Computed values

the reaction cyclo[C(CHO)CHCHCHCH]* + O* → cyclo[C(CO)CHCHCHCH]* + OH* on Pt(111); r²SCAN+rVV10//rev-vdW-DF2 (remark: not checked against measurements); ΔrE for separately adsorbed species: -0.33 eV
SiH3Cl* → SiH2Cl* + H* on CoSi(100) (Co/Si-terminated) with 2.6 nm⁻² of preadsorbed acetylacetonate, 1.56 nm² cell, acac: acetylacetonate; rev-vdW-DF2 (remark: not checked against measurements); ΔrE for separately adsorbed species: -0.46 eV
α-cristobalite SiO2(101) with 4.9 single silanols per nm², etch step (*O)2GeF2 + HF(g) + H2O(g) → (*O)GeF3 + *OH + H2O(g) (HF breaking the Ge-O back bond, with H2O as the proton's relay; once the site has reacted with 1 HF; Ge in place of the reacting Si atom), 1.63 nm² cell; HSE06-D3(BJ)//r²SCAN+rVV10 (remark: not checked against measurements; other bonds change too); rxn energy (sep. reactants → sep. products, best site found): -0.21 eV
the reaction CH3C* → CH3* + C* on Ir(100); rev-vdW-DF2 (remark: not checked against measurements); ΔrE for separately adsorbed species: 0.39 eV
Ge(100)-(2×1):F with one F on each dimer atom, etch step (*Ge)2(*GeF)GeF + F(g) → (*Ge)2GeF2 + *GeF• (F• breaking the Ge-Ge dimer bond), 1.28 nm² cell; RPBE//r²SCAN+rVV10 (remark: not checked against measurements); product energy with respect to the separated reactants: -3.29 eV
reaction Si2H6* → SiH3SiH2* + H* on Si-terminated tetragonal MoSi2(112) precovered with 2.4 (CH3)3CN per nm², 1.65 nm² cell; RPBE//rev-vdW-DF2 (remark: not checked against measurements); ΔrE for separately adsorbed species: -0.21 eV
CH2CCHCHCHCCH* → CHCCHCHCHCCH* + H* on Rh(100); optB88-vdW//rev-vdW-DF2 (remark: not checked against measurements); ΔrE for separately adsorbed species: -0.38 eV
3/4-ML F-covered GaN(0001) (ML = one F per top Ga), ligand transfer F* + Hacac → acac* + HF, which hands acac to a top Ga atom (originally bonded to 3 N and 3 F), 1.40 nm² cell; HSE06-D3(BJ)//r²SCAN+rVV10 (remark: not checked against measurements; other bonds change too; the polar slab has an unscreened field); net reaction energy including product desorption, relative to the separated reactants: -1.77 eV; energy of the adsorbed product state with respect to the separated reactants: -3.00 eV; E_des of the gaseous product: 1.22 eV
reaction SiH3Cl* → SiH3* + Cl* on Si-terminated IrSi(011) (axes b < a < c) precovered with 7.6 Si per nm², 1.57 nm² cell; RPBE//rev-vdW-DF2 (remark: not checked against measurements; the surface itself rearranges); ΔrE for separately adsorbed species: -0.95 eV
otherwise hydrogen-terminated Si(001)-2×1 surface, reaction Ga(CH3)2* + H* → GaCH3* + CH4(g) (elimination from an adsorbed fragment; the group's CH3 leaves with the other site's H) at the two atoms of one dimer (Ge-Ga(CH3)2 and Ge-H), 2.36 nm² cell; rev-vdW-DF2//r²SCAN+rVV10 (remark: not checked against measurements); E(separated products) − E(initial state): 0.51 eV; reaction energy to the adsorbed products, before desorption: 0.37 eV; gaseous product desorption energy: 0.14 eV
the reaction SiHF3* → SiF3* + H* on Co/Si-terminated CoSi2(110); r²SCAN+rVV10//rev-vdW-DF2 (remark: not checked against measurements); ΔrE for separately adsorbed species: -0.98 eV
Ru(10-10) with 1.1 Cl per nm² on its terrace, etch step *RuCl2 + *Cl → RuCl3(g) (the Ru is an adatom, and takes Cl from the terrace), 0.92 nm² cell; RPBE//r²SCAN+rVV10 (remark: not checked against measurements; its electronic state is in doubt; r2SCAN+rVV10's magnetism here may be an artefact; the open-shell product is less sure); energy change of reaction through to fully separated products: 5.39 eV; E_des of the gaseous product: 4.93 eV
loss of one H atom from adsorbed CH3CC to the Hf/N-terminated HfN(100) surface, leaving CH2CC* and H*; optB88-vdW//rev-vdW-DF2 (remark: not checked against measurements); ΔrE for separately adsorbed species: -0.20 eV
hydroxylated rutile SnO2(110), with 4.7 terminal OH and 4.7 bridging OH per nm², reaction O-ZnCl* + H2O → O-Zn(OH)* + HCl (co-reactant's ligand exchange; following O-H* + ZnCl2 → O-ZnCl* + HCl; the grafted Zn is bonded to one O and one OH of the surface), 1.29 nm² cell; ωB97M-V//r²SCAN+rVV10 (remark: not checked against measurements; other bonds change too; sensitive to the slab's thickness); overall reaction energy, from separated reactants to separated products: 0.85 eV
dissociation of adsorbed N2H4 into adsorbed NH2NH and H on CO-precovered Mo(110) (7.1 CO per nm²), 1.12 nm² cell; RPBE//rev-vdW-DF2 (remark: not checked against measurements); ΔrE for separately adsorbed species: -0.73 eV
elementary step SiCl3OC(CH3)(CHC(CH3)(O))(ads) → SiCl2OC(CH3)(CHC(CH3)(O))(ads) + Cl(ads) on ScSi(010) with Sc/Si termination, indexed with axes c < a < b; rev-vdW-DF2 (remark: not checked against measurements; a lower, chelated state may have been missed); ΔrE for separately adsorbed species: -2.40 eV
the reaction Ti(CH3CH(CH3)O)2* → Ti(CH3CH(CH3)O)(CH3C(CH3)O)* + H* on Si/Ti-terminated Ti5Si3(0001); rev-vdW-DF2 (remark: this method puts whole depositions too far uphill; the program warned about an electronic state); ΔrE for separately adsorbed species: -1.14 eV
amorphous La2Si2O7, reaction Si-O + HBr → Si-Br + H-O of one molecule with one Si-O bond, at one 1.7 Å bond picked for a low product, with the attacked Si bonded to 4 O, and the leaving O to 2 Si at an angle of 140° to the bond; PBE0-D3(BJ) on r²SCAN+rVV10 geometries (remark: the same calculation in r2SCAN+rVV10 missed its lab check on reaction energies; a learned potential made the glass; other bonds change too; the search is unsure in glasses with a metal; the molecule splits at another bond first); reaction energy relative to the gas-phase molecule and the pristine glass (negative = exothermic): -0.61 eV
otherwise bare β2(2×4)-reconstructed GaAs(001) surface, reaction SH* → S* + H* (decomposition of an adsorbed fragment; the group's H moves to a surface As atom that is three or more bonds from its site, and its S atom bonds to a surface Ga atom that is two bonds from its site) at a threefold atom at the trench's edge and the dimer atom that it bears (Ga-SH and As-H), 2.55 nm² cell; rev-vdW-DF2//r²SCAN+rVV10 (remark: not checked against measurements); reaction energy, E(products) − E(reactants): 0.71 eV
reaction ZrCpCl3* + SiCl3* → ZrCpCl2* + SiCl4* on Si-terminated ZrSi2(021) (axes c < a < b); RPBE//rev-vdW-DF2 (remark: this method puts whole depositions too far uphill); ΔrE for separately adsorbed species: 0.25 eV
reaction Al(CH3CH(CH2)CH3)3Cl* → Al(CH3CH(CH2)CH3)3* + Cl* on Al/Cu-terminated θ-CuAl2(101); rev-vdW-DF2 (remark: this method puts whole depositions too far uphill); ΔrE for separately adsorbed species: -0.21 eV
elementary step *CoI → *Co + *I on Co(0001); RPBE//rev-vdW-DF2 (remark: this method puts whole depositions too far uphill); ΔrE for separately adsorbed species: -0.13 eV
reaction Co(CO)2* → Co(CO)* + CO* on Al/Co-terminated CoAl(110) precovered with 6.6 CO per nm², 0.91 nm² cell; rev-vdW-DF2 (remark: this method puts whole depositions too far uphill; the program warned about an electronic state; the layer rearranges into a higher form than its reference, and a lower one may exist); ΔrE for separately adsorbed species: 0.21 eV
GeO2 (amorphous), reaction Ge-O + NH3 → Ge-NH2 + H-O of one molecule with one Ge-O bond, at one 1.76 Å bond picked as typical, with the attacked Ge bonded to O at 1.74, O at 1.75, O at 1.76 and O at 1.77 Å, and the leaving O to 2 Ge at an angle of 126° to the bond; r²SCAN+rVV10 (remark: this method missed its lab check on reaction energies; a learned potential made the glass; other bonds change too; the attacked bond doesn't fully break); reaction energy relative to the gas-phase molecule and the pristine glass (negative = exothermic): -0.03 eV